Computed values

rev-vdW-DF2 gives the decomposition of the SiF adsorbate to F and Si adatoms on silicon-terminated tetragonal MoSi₂(112) (remark: this method missed its lab check; the surface itself rearranges) an activation barrier from the adsorbed reactant of 0.65 eV.

ωB97M(2)//PBE0-D3(BJ) predicts that the gas-phase reaction HfCp2(NMe2)2 → HfCp2(NMe2) + NMe2 (remark: not checked against measurements) has a bond dissociation enthalpy at 298 K of 318.7 kJ/mol.

r²SCAN+rVV10 predicts that the etch step *Ga + *OH + HCl(g) → *Ga-Cl + H2O(g) (HCl turning OH into H2O) on GaN(10-10) passivated with a single OH on every outermost Ga and a single H on every outermost N (0.99 nm² cell) (remark: not checked against measurements; a higher saddle may lie on the way; the saddle covers only a later part of the step) has an activation barrier (from the start of the path) of 0.23 eV, a transition-state energy (relative to the separated reactants) of -0.72 eV and an overall barrier (largest rise from any state to a later one, desorption included) of 0.63 eV.

r²SCAN+rVV10 predicts that zinc-doped Hf₀.₅Zr₀.₅O₂, monoclinic P21/c polymorph, 3.12% cation-site substitution, 1.56% of O sites vacant as compensation (stress-free, one quasi-random Zr16Hf15ZnO63 cell) (remark: not checked against measurements) has a Hill bulk modulus of 185 GPa and a Hill shear modulus of 93 GPa.

rev-vdW-DF2 gives one Au atom on free-standing monolayer 1H-NbS2 with one S vacancy in the upper face (where it lands from below) a Bader charge of Au of -0.36 e, a Hirshfeld moment of Au of 0.00 μB, a net spin moment of 0 μB and a shortest Au-Nb distance of 2.77 Å.

HSE06 ΔSCF on r²SCAN+rVV10 geometries gives a C atom (bonded to 3 H and C; one of 2 alike) of intact adsorbed ZnEt2 on clean (-111)-oriented monoclinic HfO₂ surface (coverage 0.76 per nm²) (remark: not checked against measurements) a core-level C 1s binding-energy shift (relative to C bonded to 3 H and C in gaseous ZnEt2) of -0.56 eV.

optB88-vdW//rev-vdW-DF2 gives splitting of chemisorbed HCl into chlorine and hydrogen adatoms on Mo(110) pre-covered by chlorine at 8.0 atoms/nm² (1.12 nm² cell) (remark: the same calculation in rev-vdW-DF2 missed its lab check on clean surfaces' barriers; the layer rearranges into a higher form than its reference, and a lower one may exist; the saddle is mainly another motion than the bond's breaking) an activation barrier from the adsorbed reactant of 0.40 eV and a reverse activation barrier from the separately adsorbed products of 1.65 eV.

CCSD(T)//PBE0-D3(BJ) predicts that the gas-phase reaction AsH2Et → AsH3 + C2H4 (remark: not checked against measurements) has a reaction enthalpy at 298 K of 95.4 kJ/mol.

a collision-limit estimate on CCSD(T)//PBE0-D3(BJ) predicts that the gas-phase reaction HfEtCl3 → HfCl3 + Et (remark: not checked against measurements) has a log10 of an upper bound on the high-pressure rate constant in s⁻¹ (200 °C) of -14.4, a log10 of an upper bound on the high-pressure rate constant in s⁻¹ (300 °C) of -8.6 and a log10 of an upper bound on the high-pressure rate constant in s⁻¹ (400 °C) of -4.5.

rev-vdW-DF2 gives the band of the symmetric Ru-O stretch of O bonded to three Ru (one mode per cell) at the reacting site after the step MoO2Cl2 → MoOCl2* + O* on Ru(0001) with no preadsorbed species (1.0 nm² cell) (remark: such values missed their lab check in r2SCAN+rVV10; the product may have lower forms) a harmonic wavenumber of 515 cm-1.

rev-vdW-DF2 gives the reaction RuCp2(g) + Al(C2H5)3(g) → RuAl(s) + 2 CpH(g) + 3 C2H4(g) + 1/2 H2(g) (remark: this method missed its lab check, putting depositions too far uphill) an electronic reaction energy of 1.43 eV, a reaction free energy with each gas at 1 bar (200 °C) of -1.27 eV, a reaction free energy with each gas at 1 bar (300 °C) of -1.78 eV and a reaction free energy with each gas at 1 bar (400 °C) of -2.27 eV.

a collision-limit estimate on PBE0-D3(BJ) gives the gas-phase reaction SEt → S + Et (remark: not checked against measurements) a log10 of an upper bound on the high-pressure rate constant in s⁻¹ (200 °C) of -16.3, a log10 of an upper bound on the high-pressure rate constant in s⁻¹ (300 °C) of -10.4 and a log10 of an upper bound on the high-pressure rate constant in s⁻¹ (400 °C) of -6.3.

HSE06 ΔSCF on r²SCAN geometries gives the complex formed by an Al dopant on a Si site and a C dopant on a Si site in beta-silicon nitride (charge -1, atom: Al with 4 N at 1.83 to 1.86 Å, part of the defect) (remark: such values missed their lab check, which had only other elements) a core-level Al 2p binding-energy shift (relative to Al on Si's site at charge -1) of 0.14 eV.

rev-vdW-DF2 gives the band of the symmetric Si-H stretch of SiH3 bonded to Si (one mode per cell) at the reacting site after the step SiH4(g) → SiH3* + H* (at two neighbouring top atoms (bare Si and bare Si)) on otherwise H-passivated (111) surface of Si (1.2 nm² cell) (remark: the product may have lower forms) a harmonic wavenumber of 2127 cm-1.

transition-state theory on rev-vdW-DF2//r²SCAN+rVV10 predicts that the reaction [C12H28NSi]* + HfCl4 → Cl* + [C12H28NSi]HfCl3* at a full inhibitor layer of (dimethylamino)dimethyl(octyl)silane (bound by SiMe2(nOct)(NMe2) → SiC12H28N* + ½ H2; 1.3 per nm²) on Cu (111), bare (1.48 nm² cell, gas at 10 Pa) (remark: not checked against measurements; with estimated vibrations) has a log10 of the rate constant of the reaction from the adsorbed state in s⁻¹ (250 °C) of 2.0.

r²SCAN gives an O atom (bonded to 3 In; to 4 In without the defect; 2.21 Å from the defect) at an O vacancy (charge +2; the missing O was bonded to 2 In and 1 Ga; nearest metals In at 2.3 Å, Ga at 2.4 Å, In at 2.4 Å, In at 2.7 Å and Ga at 3.5 Å) in amorphous oxide with a metal composition of In:Ga:Zn = 2:1:1 (remark: such values missed their lab check; a learned potential made the glass; includes a lasting rearrangement of the glass) a quadrupole coupling C_Q of ¹⁷O of 6.11 MHz and a field-gradient asymmetry η of 0.16.

PBEsol ΔSCF on r²SCAN geometries gives a Ti atom (bonded to 5 N at 2.00 to 2.12 Å and 1 O at 2.18 Å; bonded to the added O; 2.1 Å into the electrode from the electrode's outer plane) at O on N's site (4.2 Å into the electrode from the electrode's outer plane) in a stack of stack of HfO₂ (monoclinic, (010) orientation) between TiN(001) electrodes with its oxygen content raised by 3.7 atoms/nm² (remark: atoms' shifts narrowly missed their lab check; one small model of the interface) a core-level Ti 2p binding-energy shift (relative to the same atom without the defect) of -0.02 eV, an initial-state part of the Ti 2p shift (relative to the same atom without the defect) of 0.07 eV and a final-state (screening) part of the Ti 2p shift (relative to the same atom without the defect) of -0.09 eV.

PBE0-D3(BJ) on r²SCAN+rVV10 geometries gives the reaction Si-N + HCl → Si-Cl + H-N of one molecule with one Si-N bond in amorphous SiOCN containing 11 atomic percent hydrogen (modeled as Si₄₀O₄₀N₁₈C₁₀H₁₄) (at one 1.72 Å bond picked as typical, with the attacked Si bonded to 2 O and 2 N, and the leaving N to 3 Si at angles of 122° and 127° to the bond) (remark: barely checked against measurements; the glass is a bond-switching model; probably about 0.2 eV too low, to judge by coupled cluster on molecules; the attacked bond doesn't fully break) a transition-state energy (relative to the free gas and the empty glass) of 1.48 eV and an activation barrier (from the molecule's lowest state beside the bond) of 0.95 eV.

HSE predicts that interstitial O in hexagonal La2O3 (space group P-3m1) (charge -1, spin 1/2, about C2h symmetry, nucleus: La with 8 O at 2.39 to 2.83 Å, 2.69 Å from the atom with the most spin, mean of 2 alike) (remark: this charge is never the stable one) has a net spin on the atom (in its Voronoi cell) of -0.003 electrons, a net p spin on the atom (in its PAW sphere) of 0.001 electrons and a net d spin on the atom (in its PAW sphere) of -0.003 electrons.

B2GP-PLYP-D3(BJ)//ωB97X-D3(BJ) gives the gas-phase ion-pair formation e⁻ + Ti(MeCp)Br3 → Ti(MeCp)Br2⁺ + Br⁻ + e⁻ (remark: not checked against measurements) a thermochemical threshold energy at 0 K of 7.31 eV.

PBEsol on rescaled r²SCAN geometries predicts that (111) cleavage with H occupying interstitial sites on the fracture plane in cubic germanium (Ge) (space group #227) (14.31 H per nm² or 2 per primitive cell of the plane, neutral cell, cut between atomic planes 2.46 Å apart) (remark: not checked against measurements; the guests by themselves already part the crystal) has a change in the rigid work of separation per H atom (from the pure crystal's) of -1.06 eV, a peak traction (in rigid separation, estimated at r2SCAN's peak opening) of -0.03 GPa and a relative change in the peak traction (from the pure crystal's, estimated at r2SCAN's peak opening) of -100.2 %.

optB88-vdW//r²SCAN+rVV10 predicts that the reaction OH* + AcOH → OAc* + H2O (AcOH = acetic acid) on OH-terminated amorphous TiO₂ (4.1 OH nm⁻²) (1.46 nm² cell) (remark: not checked against measurements; one patch of a glass that a learned potential made) has a reaction energy (from the separated reactants to the adsorbed products) of -1.16 eV, a reaction energy (from the separated reactants to the separated products) of -0.70 eV and a desorption energy of the gaseous product of 0.46 eV.

ωB97X-D3(BJ) predicts that gaseous GeCl3(OPh)⁻ (doublet, anion of: trichloro(phenoxy)germane) has a shortest Ge-Cl distance (center to ligand) of 2.233 Å, a longest Ge-Cl distance (center to ligand) of 2.348 Å, a Ge-O distance of 1.820 Å, a smallest Cl-Ge-Cl angle of 101 degrees, a largest Cl-Ge-Cl angle of 152 degrees and a smallest Cl-Ge-O angle of 93 degrees.

ωB97X-D3(BJ) gives gaseous Mg(OEt)2⁺ (doublet, cation of: diethoxomagnesium) a shortest Mg-O distance (center to ligand) of 1.721 Å, a longest Mg-O distance (center to ligand) of 1.955 Å and a O-Mg-O angle of 172 degrees.

HSE predicts that F on O's site in amorphous In-Ga-Zn oxide (In:Ga:Zn = 4:2:3) (at an O site originally bonded to Ga at 1.80 Å, Zn at 1.89 Å, In at 2.14 Å) (remark: a learned potential made the glass; not checked against measurements; one site in one model) has a reaction energy of filling the O vacancy (negative if favourable) (from ½F2, charge 0 when empty and +1 when filled, Fermi level at the conduction band minimum) of -4.08 eV and a reaction energy of filling the O vacancy (negative if favourable) (from ½F2, charge +2 when empty and +1 when filled, Fermi level at the conduction band minimum) of -4.19 eV.

r²SCAN with HSE06 band edges gives Pt in an interstitial position in wurtzite zinc oxide (remark: a lower state may be missing; an unsure finite-size correction; such peaks were too low in GaN) an emission peak if radiative (electron capture at charge +4) of 0.67 eV.

r²SCAN-D4//ωB97X-D3(BJ) predicts that bond scission in a free InF₃(C₂H₄) molecule to form InF₃ and C₂H₄ (remark: not checked against measurements) has a bond dissociation energy at 0 K of 0.80 eV.

GGA-PBEsol predicts that TiO₂ in the rutile structure with Al on 2 of the Ti sites and 1 O site left vacant in 8 formula units (lowest arrangement found, (110) film clamped to the lattice of IrO2, space group Cm) (remark: not checked against measurements) has a strain energy relative to the stress-free cell of 113.6 meV per formula unit, a mean in-plane stress (positive if tensile) of 7.9 GPa, a strain imposed on the film's plane through the basal lattice constant (positive if tensile) of -1.66 % and a strain imposed on the film's plane through lattice constant c (positive if tensile) of 7.02 %.

HSE06 ΔSCF predicts that an O atom (bonded to 3 Hf at 2.12 to 2.34 Å; 3.5 Å from the defect's centre; 2.1 Å into the amorphous HfO2 from the interface) at an O vacancy (charge +2; 4.4 Å into the amorphous HfO2 from the interface) in a stack of non-crystalline HfO₂ layer over a non-crystalline In₃GaZn₂O₈ underlayer (remark: atoms' shifts narrowly missed their lab check; one small model of the interface; includes a wider rearrangement of the stack; atoms move off their sites; the defect has rebonded away from its first site) has a core-level O 1s binding-energy shift (relative to the same atom without the defect) of 1.12 eV.

scalar-relativistic MP2 gives a two-atom system of uncharged Li and Hf in free space (lowest electronic state found, relative to the separate atoms) (remark: not checked against measurements; lacks spin-orbit coupling, which matters here) an interaction energy (2.2 Å apart) of 0.393 eV.

HISS + transition-state theory with a kT/h prefactor gives oxygen vacancy near the a-HfO₂/a-In₂O₃ interface (6.5 Å into the amorphous In2O3 from interface 2, total charge +1, reaction: H in the O vacancy → the vacancy + H on a nearby anion) (remark: one path at one site in one model; not checked against measurements) a log10 of the zero-point-corrected forward rate per second (at 125 °C) of -9.3, a log10 of the zero-point-corrected forward rate per second (at 400 °C) of 0.0, a log10 of the zero-point-corrected reverse rate per second (at 125 °C) of -14.7 and a log10 of the zero-point-corrected reverse rate per second (at 400 °C) of -3.2.

HSE06 (partly with r²SCAN force constants) + T-matrix and Boltzmann transport gives interstitial Ni in zinc-blende GaAs (space group F-43m) (neutral, 1e20 defects/cm³) (remark: the same calculation in r2SCAN missed its lab check) a mean phonon-defect scattering rate (0.5 THz) of 0.021 ns⁻¹, a mean phonon-defect scattering rate (1 THz) of 0.55 ns⁻¹, a mean phonon-defect scattering rate (1.5 THz) of 8.0 ns⁻¹, a mean phonon-defect scattering rate (2 THz) of 61 ns⁻¹, a mean phonon-defect scattering rate (3 THz) of 71 ns⁻¹ and a mean phonon-defect scattering rate (4 THz) of 18 ns⁻¹.